Simulation summary

Cu(acac)2 adsorbed on Al-terminated θ-CuAl2(001) precovered with 5.5 CH3 per nm², 1.83 nm² cell, acac: acetylacetonate
functional: optB88-vdW//rev-vdW-DF2
remark: the same calculation in rev-vdW-DF2 missed its lab check on clean surfaces; a bond is so stretched that an adsorbate may be little more than its pieces; the layer rearranges into a higher form than its reference, and a lower one may exist; an adsorbed state may be short-lived; the surface itself rearranges; it may split as it lands; the clean surface was searched harder than the layer
ΔE_ads relative to the clean surface (positive = weaker adsorption): 1.24 eV

SiHCl2 adsorbed on Si-terminated tetragonal WSi2(112) precovered with 12.9 O per nm², 1.24 nm² cell
functional: RPBE//rev-vdW-DF2
remark: the same calculation in rev-vdW-DF2 missed its lab check on clean surfaces; the surface itself rearranges; an adsorbed state may be short-lived; may include a further rebuilding of the surface
ΔE_ads relative to the clean surface (positive = weaker adsorption): 1.05 eV

atomic I adsorbed on Ru(0001) precovered with 0.6 cymene per nm², 1.59 nm² cell, cymene: p-cymene
functional: r²SCAN+rVV10//rev-vdW-DF2
remark: the same calculation in rev-vdW-DF2 missed its lab check on clean surfaces; the clean surface's cell may differ in width
ΔE_ads relative to the clean surface (positive = weaker adsorption): 0.13 eV

Al(CH3)2Cl adsorbate on the Al/Ni-terminated NiAl(110) surface carrying 3.0 C2H5C5H4 per nm², 1.64 nm² of surface per periodic cell
functional: RPBE//rev-vdW-DF2
remark: the same calculation in rev-vdW-DF2 missed its lab check on clean surfaces; it may split as it lands; the clean surface's cell may differ in width; it binds differently on the clean surface
ΔE_ads relative to the clean surface (positive = weaker adsorption): 0.56 eV

SiH3SiH2SiH2 on Ni-terminated δ-Ni2Si(100) (b < a < c setting) with 5.7 CO nm⁻² preadsorbed, 1.05 nm² of surface per periodic cell
functional: r²SCAN+rVV10//rev-vdW-DF2
remark: the same calculation in rev-vdW-DF2 missed its lab check on clean surfaces; the layer rearranges into a higher form than its reference, and a lower one may exist; an adsorbate has partly split
ΔE_ads relative to the clean surface (positive = weaker adsorption): 2.48 eV

N2H4 adsorbed on Rh(211) precovered with 1.7 (MeCp) per nm², 1.78 nm² cell
functional: optB88-vdW//rev-vdW-DF2
remark: the same calculation in rev-vdW-DF2 missed its lab check on clean surfaces; the layer has a lower arrangement that the search missed; the clean surface's cell may differ in width
ΔE_ads relative to the clean surface (positive = weaker adsorption): 0.25 eV

single I atom on the Ir(111) surface bearing 2.5 MeC(NMe)2 per nm², 1.61 nm² cell, Me-amd: N,N'-dimethylacetamidinate
functional: optB88-vdW//rev-vdW-DF2
remark: the same calculation in rev-vdW-DF2 missed its lab check on clean surfaces; the clean surface's cell may differ in width
ΔE_ads relative to the clean surface (positive = weaker adsorption): 0.09 eV

H2 on acac-precovered Mo(110) (2.3 acac/nm²), 1.75 nm² cell, acac: acetylacetonate
functional: rev-vdW-DF2
remark: this method missed its lab check on clean surfaces; it may split as it lands; the layer has a lower arrangement that the search missed; the clean surface's cell may differ in width
ΔE_ads relative to the clean surface (positive = weaker adsorption): 0.00 eV

NbF5 adsorbed on Si-terminated NbSi2(10-12) precovered with 5.2 I per nm², 1.53 nm² cell
functional: rev-vdW-DF2
remark: this method missed its lab check on clean surfaces; a ligand has nearly left the adsorbed molecule; it binds differently on the clean surface
ΔE_ads relative to the clean surface (positive = weaker adsorption): 0.13 eV

adsorbed Co(CO)3(NO) on CoAl(110) (mixed Al/Co termination, CO precoverage 4.4 nm⁻²), 0.91 nm² of surface per periodic cell
functional: rev-vdW-DF2
remark: this method missed its lab check on clean surfaces; an adsorbed state may be short-lived
ΔE_ads relative to the clean surface (positive = weaker adsorption): 0.23 eV

HI on Si-terminated MnP-type RhSi(011) (cell axes b < a < c) pre-covered with 8.8 I/nm², 1.58 nm² of surface per periodic cell
functional: r²SCAN+rVV10//rev-vdW-DF2
remark: the same calculation in rev-vdW-DF2 missed its lab check on clean surfaces; an adsorbed state may be short-lived; it binds differently on the clean surface
ΔE_ads relative to the clean surface (positive = weaker adsorption): 0.16 eV

Al(CH3)3 surface species on the mixed Al–Sc termination of Al3Sc(111) with cyclopentadienyl (Cp) preadsorbed at an areal density of 3.0 nm⁻², 2.03 nm² of surface per periodic cell
functional: r²SCAN+rVV10//rev-vdW-DF2
remark: the same calculation in rev-vdW-DF2 missed its lab check on clean surfaces; the surface itself rearranges; may include a further rebuilding of the surface; the clean surface's cell may differ in width; it binds differently on the clean surface
ΔE_ads relative to the clean surface (positive = weaker adsorption): 0.55 eV

adsorbed Si2Cl6 on the silicon-terminated (110) surface of Mo3Si already bearing 3.0 N(CH3)2 per square nanometer, 1.35 nm² of surface per periodic cell
functional: rev-vdW-DF2
remark: this method missed its lab check on clean surfaces; it binds differently on the clean surface
ΔE_ads relative to the clean surface (positive = weaker adsorption): 0.20 eV

TaBr5 adsorbed on Si-terminated TaSi2(10-12) precovered with 6.5 CH3 per nm², 1.53 nm² cell
functional: r²SCAN+rVV10//rev-vdW-DF2
remark: the same calculation in rev-vdW-DF2 missed its lab check on clean surfaces; the surface itself rearranges; an adsorbed state may be short-lived; the clean surface was searched harder than the layer; it binds differently on the clean surface
ΔE_ads relative to the clean surface (positive = weaker adsorption): 1.29 eV

atomic H adsorbed on Si-terminated CoSi2(111) precovered with 2.7 Me-amd per nm², 1.49 nm² cell, Me-amd: N,N'-dimethylacetamidinate
functional: r²SCAN+rVV10//rev-vdW-DF2
remark: the same calculation in rev-vdW-DF2 missed its lab check on clean surfaces; the layer rearranges into a lower form than its reference; the clean surface's cell may differ in width
ΔE_ads relative to the clean surface (positive = weaker adsorption): 0.03 eV

atomic Cl adsorbed on Co/Si-terminated CoSi(100) precovered with 1.3 iPr-amd per nm², 1.56 nm² cell, iPr-amd: N,N'-diisopropylacetamidinate
functional: r²SCAN+rVV10//rev-vdW-DF2
remark: the same calculation in rev-vdW-DF2 missed its lab check on clean surfaces; the slab's lower magnetic state isn't used; the clean surface's cell may differ in width
ΔE_ads relative to the clean surface (positive = weaker adsorption): -0.11 eV

SiHCl3 adsorbed at 1.8 C6H6 nm⁻² precoverage on the Si-terminated tetragonal MoSi2(112) surface, 1.65 nm² of surface per periodic cell
functional: optB88-vdW//rev-vdW-DF2
remark: the same calculation in rev-vdW-DF2 missed its lab check on clean surfaces; the clean surface's cell may differ in width
ΔE_ads relative to the clean surface (positive = weaker adsorption): -0.25 eV

Al(N(CH3)2)3 adsorbed on Al-terminated RuAl(100) precovered with 1.9 dmbd per nm², 1.61 nm² cell, dmbd: 2,3-dimethylbutadiene
functional: RPBE//rev-vdW-DF2
remark: the same calculation in rev-vdW-DF2 missed its lab check on clean surfaces; it binds differently on the clean surface
ΔE_ads relative to the clean surface (positive = weaker adsorption): 1.57 eV